DFT results

Ca2C6Te (P-3m1) by DFT-PBE → net spin moment 0.00 μ_B/atom
Cd5Si5Sb2As8 (C2) by DFT-r2SCAN → net spin moment 0.00 μ_B/atom
NbSbHTe (R3m) by DFT-PBE → net spin moment 0.00 μ_B/atom
LiGeSiAs3 (Cc) by r2SCAN+rVV10 → net spin moment 0.00 μ_B/atom
Zn₄Si₂O₇(OH)₂·H₂O (Imm2, no. 44) by r2SCAN+rVV10 → net spin moment 0.00 μ_B/atom
La₂BiO₄Br (P4mm, no. 99) by DFT-r2SCAN → net spin moment 0.00 μ_B/atom
Na₂Li₂MgP₂ (R-3m, no. 166) by r2SCAN+rVV10 → net spin moment 0.00 μ_B/atom
Ca₂HfP₂Br₂ (R-3m, no. 166) by r2SCAN+rVV10 → net spin moment 0.00 μ_B/atom
NaIn₃O₂F₆ (P-3m1, no. 164) by DFT-r2SCAN → net spin moment 0.00 μ_B/atom
selenium diiodide (P4₂/mnm, no. 136) by rev-vdW-DF2 → net spin moment 0.00 μ_B/atom
TaRu2Al2 (I4/mmm) by DFT-PBEsol → net spin moment 0.00 μ_B/atom
Y₂Sc₂Ge₂C (I4/mmm, no. 139) by DFT-r2SCAN → net spin moment 0.00 μ_B/atom
ScTaS4 (I-4) by DFT-r2SCAN → net spin moment 0.00 μ_B/atom
AuTe₂Br (Cmcm, no. 63) by rev-vdW-DF2 → net spin moment 0.00 μ_B/atom
NaVO₂F₂ (P2₁, no. 4) by DFT-r2SCAN → net spin moment 0.00 μ_B/atom
K2Ta2O5 (P4/mmm) by DFT-r2SCAN → net spin moment 0.00 μ_B/atom
NaLiAg₂O₂ (Ibam, no. 72) by DFT-r2SCAN → net spin moment 0.00 μ_B/atom
Mg₃POBr (R3m, no. 160) by DFT-r2SCAN → net spin moment 0.00 μ_B/atom
K2BaTi2N4 (I41/acd) by DFT-PBEsol → net spin moment 0.00 μ_B/atom
MgRh₅Hg₂B₂ (P4/mbm, no. 127) by DFT-r2SCAN → net spin moment 0.00 μ_B/atom
NaBePO4 (Pc) by r2SCAN+rVV10 → net spin moment 0.00 μ_B/atom
PdGeS₃ (C2/m, no. 12) by rev-vdW-DF2 → net spin moment 0.00 μ_B/atom
NaY(CN₂)₂ (R-3m, no. 166) by DFT-r2SCAN → net spin moment 0.00 μ_B/atom
ScTaS2 (P-6m2) by DFT-r2SCAN → net spin moment 0.00 μ_B/atom